Formula & System & Functional & Remark & Quadrupole coupling C_Q of ²H [MHz] & Field-gradient asymmetry η \\
\hline
amorphous InGaZnO4 of low density (5.24 g/cm³) & H atom (of a hydroxyl; nearest O at 0.981 and 1.69 Å; its O has Ga at 2.02 Å (which has 5 O), In at 2.06 Å (5 O)) at interstitial H (charge +1; as a hydroxyl; nearest metals Ga at 2.5 Å, Ga at 2.6 Å, Zn at 2.6 Å, In at 2.7 Å and Ga at 2.9 Å) & LAK on r2SCAN geometries & such values missed their lab check, which had only other elements; a learned potential made the glass & 0.232 & 0.09 \\
a-In-Zn-O (cation ratio In:Zn = 1:5) & H atom (of a hydroxyl; nearest O at 0.973 and 2.60 Å; its O has Zn at 2.07 Å (which has 4 O), Zn at 2.08 Å (4 O), In at 2.30 Å (5 O); H at 1.82 Å) at an O vacancy holding two H (charge +2; as one H on metal and a hydroxyl; the missing O was bonded to 3 In; nearest metals In at 2.1 Å, In at 2.2 Å, In at 2.9 Å, Zn at 3.5 Å and In at 3.6 Å) & r²SCAN & such values missed their lab check, which had only other elements; a learned potential made the glass & 0.279 & 0.02 \\
amorphous In-Ga-Zn oxide (In:Ga:Zn = 2:2:1) & H atom (of a hydroxyl; nearest O at 0.971 and 2.17 Å; its O has Zn at 1.99 Å (which has 4 O), In at 2.16 Å (6 O), In at 2.51 Å (6 O)) at interstitial H (charge +1; as a hydroxyl; nearest metals Zn at 2.3 Å, In at 2.5 Å, Zn at 2.6 Å, In at 2.6 Å and In at 2.8 Å) & r²SCAN & such values missed their lab check, which had only other elements; a learned potential made the glass & 0.278 & 0.06 \\
a-InGaZnO (In:Ga:Zn = 3:1:2) & H atom (of a hydroxyl; nearest O at 0.971 and 2.22 Å; its O has Zn at 2.08 Å (which has 4 O), In at 2.24 Å (6 O), In at 2.24 Å (5 O)) at interstitial H (charge -1; as a hydroxyl; nearest metals Zn at 2.4 Å, Zn at 2.4 Å, In at 2.6 Å, In at 2.7 Å and In at 2.9 Å) & LAK on r2SCAN geometries & such values missed their lab check, which had only other elements; a learned potential made the glass; the structure isn't a minimum in HSE06; it may ionize in a larger cell; metals trap two of the electrons, and in HSE06 such forms are almost never as stable as charge +1; includes a lasting rearrangement of the glass & 0.282 & 0.04 \\
a-InGaZnO (In:Ga:Zn = 2:1:1) & H atom (neighbours Ga at 1.69 Å (which has 4 O), Ga at 1.71 Å (4 O); nearest O at 2.48 and 2.50 Å) at interstitial H (charge -1; as H on metal; nearest metals Ga at 1.7 Å, Ga at 1.7 Å, Ga at 2.8 Å, Ga at 3.1 Å and Zn at 3.3 Å) & LAK on r2SCAN geometries & such values missed their lab check, which had only other elements; a learned potential made the glass; usually not the lowest form at this charge & 0.075 & 0.29 \\
a-In-Ga-O (cation ratio In:Ga = 1:2) & H atom (of a hydroxyl; nearest O at 0.971 and 2.34 Å; its O has In at 2.14 Å (which has 6 O), In at 2.24 Å (6 O), In at 2.31 Å (5 O)) at interstitial H (charge -1; as a hydroxyl; nearest metals In at 2.4 Å, In at 2.7 Å, In at 2.7 Å, In at 2.8 Å and In at 3.0 Å) & HSE06 on r2SCAN geometries & such values missed their lab check, which had only other elements; a learned potential made the glass; it may ionize in a larger cell; metals trap two of the electrons, and in HSE06 such forms are almost never as stable as charge +1; includes a lasting rearrangement of the glass & 0.280 & 0.06 \\
a-InGaZnO (In:Ga:Zn = 1:1:4) & H atom (neighbours Ga at 1.73 Å (which has 3 O), Zn at 1.73 Å (3 O), Zn at 1.96 Å (3 O); nearest O at 2.75 and 2.84 Å) at an O vacancy holding two H (charge 0; as two H on metals; the missing O was bonded to 1 Ga and 2 Zn; nearest metals Zn at 1.8 Å, Zn at 1.9 Å, Ga at 2.4 Å, Zn at 3.3 Å and Ga at 3.3 Å) & HSE06 on r2SCAN geometries & such values missed their lab check, which had only other elements; a learned potential made the glass & -0.046 & 0.57 \\
a-InGaZnO (In:Ga:Zn = 5:1:6) & H atom (of a hydroxyl; nearest O at 1.006 and 1.63 Å; its O has In at 2.13 Å (which has 5 O), In at 2.21 Å (5 O), In at 2.47 Å (6 O)) at an O vacancy holding two H (charge +2; as one H on metal and a hydroxyl; the missing O was bonded to 3 In; nearest metals In at 2.0 Å, In at 2.3 Å, In at 2.6 Å, In at 2.9 Å and In at 3.3 Å) & HSE06 on r2SCAN geometries & such values missed their lab check, which had only other elements; a learned potential made the glass & 0.180 & 0.06 \\